Task: estimate the LDA result for Cs$_{2}$RbFeF$_{6}$ [I4/m] (without spin polarization) (remark: doubtful: it includes the strain energy of another functional's geometry).
Answer: energy relative to the ferromagnetically initialized state 558.3 meV per Fe atom

Task: estimate the rSCAN result for Fe$_{3}$N$_{2}$ [I4/mmm] (without spin polarization) (remark: doubtful: it includes the strain energy of another functional's geometry).
Answer: energy relative to the ferromagnetically initialized state 747.0 meV per Fe atom